fluorinated m-HfO2(-111), F areal density 18.3 × 10¹⁴ cm⁻², reaction Hf* + 4 F* + 3 C2H6(g) → Hf vacancy + HfF(C2H5)3(g) + 3 HF(g) at a top Hf atom (originally bonded to already come out onto the surface, 6.3 Å from its site, and has 6 F), 1.31 nm² supercell with the surface rebuilt by RPBE//r2SCAN+rVV10 (remark: r2SCAN+rVV10 missed its lab check on which materials etch; the surface has many rebuilt forms, and lower ones may exist; the surface is metastable, as it has a lower form) => overall reaction energy per atom removed 8.52 eV
bulk ZnCl2 (Pna21), etch reaction ZnCl2(s) + HCOOH(g) → ZnCl(HCOO)(g) + HCl(g) by rev-vdW-DF2//r2SCAN+rVV10 (remark: only r2SCAN+rVV10 has a lab check's verdict) => overall reaction energy per atom removed 1.79 eV
α-AlF3(11-20), reaction Al* + 3 F* + 3 SiH4(g) → Al vacancy + AlH3(g) + 3 SiH3F(g) at a top Al atom (originally bonded to 5 F), 1.39 nm² cell by rev-vdW-DF2//r2SCAN+rVV10 (remark: r2SCAN+rVV10 missed its lab check on which materials etch) => overall reaction energy per atom removed 5.33 eV
Al2O3(0001) (α phase, bare surface), reaction Al* + 3 Hhfac(g) → Al vacancy holding 3 H + Al(hfac)3(g) at a top Al atom (originally bonded to 3 O), periodic surface cell, 1.37 nm² in area by r2SCAN+rVV10 (remark: this method missed its lab check on which materials etch) => overall reaction energy per atom removed -3.57 eV
CoCl2 surface with (10-14) orientation, reaction Co* + 2 Cl* + HI(g) → Co vacancy + CoClI(g) + HCl(g) at a top Co atom (originally bonded to 5 Cl), periodic surface cell, 1.49 nm² in area by ωB97M-V//r2SCAN+rVV10 (remark: r2SCAN+rVV10 missed its lab check on which materials etch) => overall reaction energy per atom removed 2.95 eV
fluorine-passivated wurtzite ZnO(10-10) with 11.9 fluorine atoms per nm², reaction Zn* + 2 F* + C2H6(g) → Zn vacancy + ZnF(C2H5)(g) + HF(g) at a top Zn atom (originally bonded to 4 F and 1 O), periodic surface cell, 1.34 nm² in area by HSE06-D3(BJ)//r2SCAN+rVV10 (remark: r2SCAN+rVV10 missed its lab check on which materials etch; the surface is metastable, as it has a lower form) => overall reaction energy per atom removed 3.25 eV
InF3 surface with (01-12) orientation, reaction In* + 3 F* + 2 C2H6(g) → In vacancy + InF(C2H5)2(g) + 2 HF(g) at a top In atom (originally bonded to 6 F), periodic surface cell, 1.17 nm² in area by RPBE//r2SCAN+rVV10 (remark: r2SCAN+rVV10 missed its lab check on which materials etch) => overall reaction energy per atom removed 4.81 eV
LaF3 surface with (0001) orientation, reaction La* + 3 F* + 2 HCOOH(g) → La vacancy + LaF(HCOO)2(g) + 2 HF(g) at a top La atom (originally bonded to 9 F), periodic surface cell, 1.33 nm² in area by RPBE//r2SCAN+rVV10 (remark: r2SCAN+rVV10 missed its lab check on which materials etch) => overall reaction energy per atom removed 3.11 eV
bulk HfO2 (P21/c), etch reaction HfO2(s) + 4 iPrOH(g) → Hf(OiPr)4(g) + 2 H2O(g) by r2SCAN+rVV10 => overall reaction energy per atom removed 1.79 eV
F-terminated β-Ga2O3(010) (11.6 F/nm²), reaction Ga* + 3 F* + Ga(NMe2)3(g) → Ga vacancy + GaF2(NMe2)(g) + GaF(NMe2)2(g) at a top Ga atom (originally bonded to 3 F and 2 O), periodic surface cell, 1.37 nm² in area by r2SCAN+rVV10 (remark: this method missed its lab check on which materials etch; the surface is metastable, as it has a lower form) => overall reaction energy per atom removed 4.47 eV
YF3 surface with (010) orientation, reaction Y* + 3 F* + 2 Al(CH3)3(g) → Y vacancy + YF(CH3)2(g) + 2 AlF(CH3)2(g) at a top Y atom (originally bonded to 8 F), periodic surface cell, 1.66 nm² in area by RPBE//r2SCAN+rVV10 (remark: r2SCAN+rVV10 missed its lab check on which materials etch) => overall reaction energy per atom removed 4.72 eV
LiF (bulk) (Fm-3m), etch reaction LiF(s) + H2(g) → LiH(g) + HF(g) by HSE06-D3(BJ)//r2SCAN+rVV10 (remark: only r2SCAN+rVV10 has a lab check's verdict) => overall reaction energy per atom removed 5.14 eV